[r2SCAN meta-GGA] Ga₂Ba₃Ge₄ (Cmcm): average volume per atom = 28 Å3/atom